formula, case, functional, remark, result
BBB(ads) on Al3Ti(110) with Al termination, -, optB88-vdW//rev-vdW-DF2, the same calculation in rev-vdW-DF2 missed its lab check; the surface itself rearranges, formation energy (against BH3(g) and H2(g)) -1.67 eV
O vacancy in amorphous In–Ga–O with a cation ratio In:Ga of 3:1, "sample #4, 180 atoms", DFT (r2SCAN), a learned potential made the glass; not checked against measurements, "mean energy over all O sites, relative to the most stable form found (charge +2, each only locally relaxed) 1.58 eV; standard deviation of the energy over all O sites (charge +2, each only locally relaxed) 0.65 eV"